DFT results

zinc-blende AsGa, vanadium-for-Ga substitution, under the most favourable growth conditions for the dopant, Δμ_V = -1.33 eV and Δμ_Ga = -0.9 eV relative to the elemental phases by r2SCAN with HSE06 band edges (remark: a lower state may be missing; not checked against measurements) → formation energy E_f of the defect with charge +2 for a Fermi level at the top of the valence band 2.02 eV
monoclinic Al7BN8 in Cm, No. 8, Zn-for-Al substitution (Zn_Al), ordered alloy, Wyckoff position 4b coordinated by 4 N atoms at 1.90 Å on average, in the growth limit that minimizes the defect formation energy, with Zn and Al chemical potentials of 0 and -2.23 eV referenced to the pure elements by r2SCAN with HSE06 band edges (remark: the host itself is unstable; the chemical potentials are unsure; an unsure finite-size correction; not checked against measurements) → formation energy E_f of the defect with charge -3 for a Fermi level at the top of the valence band 13.91 eV
ZnTe in F-43m, N on Te's site, in the growth that favours it most, with chemical potentials relative to the elements of -1.03 eV for N and -1.07 eV for Te by r2SCAN+rVV10 with HSE06 band edges (remark: not checked against measurements) → formation energy E_f of the defect with charge -1 for a Fermi level at the top of the valence band 2.85 eV, formation energy E_f of the defect with charge -2 for a Fermi level at the top of the valence band 5.44 eV, E_form (E_F at midgap) 1.68 eV
w-AlN, Pd-for-Al substitution (Pd_Al), atoms exchanged with reservoirs of the pure elements by HSE (remark: a hybrid suits this metal reservoir poorly; not checked against measurements) → formation energy E_f of the defect with charge -2 for a Fermi level at the top of the valence band 13.29 eV, formation energy E_f of the defect with charge -3 for a Fermi level at the top of the valence band 17.66 eV
c-Si, Mo at a substitutional site (Mo_Si), under the most favourable growth conditions for the dopant, Δμ_Mo = -1.41 eV and Δμ_Si = 0 eV relative to the elemental phases by r2SCAN with HSE06 band edges (remark: a lower state may be missing; not checked against measurements) → formation energy E_f of the defect with charge +1 for a Fermi level at the top of the valence band 4.62 eV
monoclinic Al7N8Sc in Cm, No. 8, Sb-for-Sc substitution (Sb_Sc), ordered phase of the alloy, optimal growth conditions for incorporation, chemical potentials of 0 eV (Sb) and -3.33 eV (Sc) relative to their elemental references by r2SCAN with HSE06 band edges (remark: the host itself is unstable; the chemical potentials are unsure; an unsure finite-size correction; not checked against measurements) → formation energy E_f of the defect with charge -4 for a Fermi level at the top of the valence band 25.52 eV
zinc-blende CSi, P-for-C substitution (P_C), under the most favourable growth conditions for the dopant, Δμ_P = -0.11 eV and Δμ_C = -0.34 eV relative to the elemental phases by r2SCAN with HSE06 band edges + a hydrogenic model with r2SCAN's band mass (remark: not converged with the cell's size; not checked against measurements) → formation energy E_f of the defect with charge 0 for a Fermi level at the top of the valence band 2.09 eV
wurtzite OZn in P63mc, No. 186, Ru in an interstitial position (Ru_i), dopant-favourable growth limit, μ_Ru − μ_Ru(elemental) = 0 eV by r2SCAN with HSE06 band edges (remark: a lower state may be missing; not checked against measurements) → formation energy E_f of the defect with charge +2 for a Fermi level at the top of the valence band 1.28 eV, formation energy E_f of the defect with charge +1 for a Fermi level at the top of the valence band 3.40 eV, formation energy E_f of the defect with charge 0 for a Fermi level at the top of the valence band 5.83 eV, E_form (E_F at midgap) 3.82 eV